Calculated properties

Compound  System  Theory  Remark  Result
bare (111) face of copper  reaction Ta(NMe2)5 → Ta(NMe2)4* + NMe2* (Ta(NMe2)5 = pentakis(dimethylamido)tantalum) at a full inhibitor layer of acetylacetone (enol) (bound by Hacac → C5H7O2* + ½ H2; 2.7 per nm²), 1.48 nm² of surface per supercell  r2SCAN+rVV10  an unconfirmed saddle; the inhibitors move aside, over an unknown barrier  interatomic distance between the reacting tantalum and nitrogen atoms at the transition state 3.43 angstrom; interatomic distance between the reacting nitrogen and copper atoms at the transition state 2.04 angstrom
bare (110) face of tungsten  reaction Ta(NtBu)(NMe2)3 → Ta(NtBu)(NMe2)2* + NMe2* (Ta(NtBu)(NMe2)3 = (tert-butylimido)tris(dimethylamido)tantalum) at a full inhibitor layer of aniline (bound by aniline → C6H6N* + ½ H2; 2.0 per nm²), 1.48 nm² of surface per supercell  r2SCAN+rVV10  -  interatomic distance between the reacting tantalum and nitrogen atoms at the transition state 2.87 angstrom; interatomic distance between the reacting nitrogen and tungsten atoms at the transition state 3.18 angstrom